First-principles data

We ran r2SCAN on Mg3Ni2 in #127 and found that its shear modulus is 30 GPa and its elastic modulus is 79 GPa. We ran r2SCAN on Zr4Be2Ge6TeS in #99 and found that its shear modulus is 71 GPa and its elastic modulus is 171 GPa. When Zr3As in #86 is calculated with r2SCAN, the shear modulus is 63 GPa and the elastic modulus is 161 GPa. When LaAlS3 in Pna21 is calculated with r²SCAN+rVV10, the shear modulus is 28 GPa and the elastic modulus is 73 GPa. When Si2BAs in #122 is calculated with r2SCAN, the shear modulus is 96 GPa and the elastic modulus is 224 GPa. When Pa2GeSe in #141 is calculated with r²SCAN+rVV10, the shear modulus is 59 GPa and the elastic modulus is 152 GPa. We ran r2SCAN on yttrium heptatantalate in #188 and found that its shear modulus is 57 GPa and its elastic modulus is 156 GPa. We ran r2SCAN on TlBiO3 in #33 and found that its shear modulus is 28 GPa and its elastic modulus is 74 GPa. We ran r2SCAN on KBa7Hf8N16 in #38 and found that its shear modulus is 41 GPa and its elastic modulus is 110 GPa. When Zn24Se6S17 in #6 is calculated with r2SCAN, the shear modulus is 33 GPa and the elastic modulus is 85 GPa. When magnesium tellurite in #62 is calculated with PBEsol, the shear modulus is 62 GPa and the elastic modulus is 154 GPa. We ran r2SCAN on Hf4Sn2N3 in #187 and found that its shear modulus is 84 GPa and its elastic modulus is 213 GPa. We ran r2SCAN on Ra2BaLaPd4 in #6 and found that its shear modulus is 14 GPa and its elastic modulus is 37 GPa. We ran r2SCAN on Ta4C3N in #194 and found that its shear modulus is 207 GPa and its elastic modulus is 516 GPa. When Sn7Ge9O24 in R3 is calculated with r2SCAN, the shear modulus is 27 GPa and the elastic modulus is 65 GPa. We ran r2SCAN on Ta5Zn in P4/mmm and found that its shear modulus is 55 GPa and its elastic modulus is 151 GPa.